Calculated properties

At the HSE level, Si on Al's site near the interface of amorphous Al2O3 on amorphous SiO2 (1.0 Å into the amorphous Al2O3 from interface 2, at a site bonded to 4 O) (remark: one site in one model; a metastable level; the glass itself may hold the carrier; this method missed its lab check) shows an E_t − E_v (0/-1), a-Al₂O₃ of 5.11 eV, a thermodynamic transition level (0/-1), energy below the conduction band minimum of amorphous Al₂O₃ of 0.32 eV, an E_t − E_v (0/-1), a-SiO₂ of 5.60 eV and a thermodynamic transition level (0/-1), energy below the conduction band minimum of amorphous SiO₂ of 1.87 eV. At the HSE level, a Ga vacancy near the Al₂O₃/Ga-terminated GaAs(001) interface (depth 3.2 Å into GaAs from interface 1 (top cation-terminated GaAs(001)/Al₂O₃ interface), bonded to 4 As) (remark: one site in one model; a metastable level; includes a wider rearrangement of the stack; the defect moves or rebonds away from this site; not converged with the cell's size; this method missed its lab check) shows an E_t − E_v (+2/+1), a-Al₂O₃ of 2.88 eV, a thermodynamic transition level (+2/+1), energy below the conduction band minimum of amorphous Al₂O₃ of 2.55 eV, an E(+1/0) − E_V, with E_V of GaAs of 1.21 eV, an E_CBM(GaAs) − ε(+1/0) of 0.04 eV, an E_t − E_v (+1/0), a-Al₂O₃ of 3.96 eV and a thermodynamic transition level (+1/0), energy below the conduction band minimum of amorphous Al₂O₃ of 1.48 eV.